First-principles data

Within r²SCAN, an In atom (bonded to 6 O; 2.96 Å from the defect) at an O vacancy holding two H (charge +2; as one H on metal and a hydroxyl; the missing O was bonded to 2 In, 1 Ga and 1 Zn; nearest metals In at 2.0 Å, Zn at 2.1 Å, Ga at 2.3 Å, In at 2.8 Å and Zn at 3.2 Å) in non-crystalline InGaZnO₄ (remark: such values missed their lab check, which had only other elements; a learned potential made the glass) is found to have an indium-115 quadrupolar coupling C_Q of -143 MHz and an asymmetry parameter of the nuclear quadrupole interaction of 0.77.